Computed values

Compound  Case  Theory  Remark  First-neighbour distance of the Zn atom [Å]
an extra Zn atom in amorphous HfO2  charge +2, mean over cells' lowest sites  DFT-r2SCAN  this method missed its lab check; a learned potential made the glass  1.90